Calculated properties

When BaCo2Sn2 (C2/c) is calculated with r2SCAN, the DOS at EF with SOC is 0.46 per eV per atom.
We ran r2SCAN on Ta8VC4S8 (R-3m, No. 166) and found that its DOS at EF with SOC is 0.20 per eV per atom and its E_coh (SOC) is 6.73 eV/atom.
We ran r2SCAN on SrYAu2Zn2 (P-3m1) and found that its DOS at EF with SOC is 0.52 per eV per atom.
We ran r2SCAN on Y6PtAs2S3 (C2/m, No. 12) and found that its DOS at EF with SOC is 0.52 per eV per atom.
When Ba6IrIn2 (P21/c) is calculated with r2SCAN, the DOS at EF with SOC is 0.43 per eV per atom.
When MoRh4Pt4 (P1, No. 1) is calculated with r2SCAN, the DOS at EF with SOC is 1.03 per eV per atom.
We ran r2SCAN on La2Ir4PdGe3 (P-4m2, No. 115) and found that its DOS at EF with SOC is 0.48 per eV per atom.
We ran r2SCAN on Mg5Pt3 (C2/m, No. 12) and found that its DOS at EF with SOC is 0.31 per eV per atom and its E_coh (SOC) is 3.71 eV/atom.
We ran r2SCAN on NiPtSb (P21/m, No. 11) and found that its DOS at EF with SOC is 0.34 per eV per atom.
We ran r2SCAN on eta-AuSn4 (Ccce) and found that its DOS at EF with SOC is 0.43 per eV per atom.
We ran r2SCAN on Y2Pt3AuSi4 (P-4m2) and found that its DOS at EF with SOC is 0.36 per eV per atom.
When IrSn4 (I41/acd) is calculated with r2SCAN, the DOS at EF with SOC is 0.34 per eV per atom.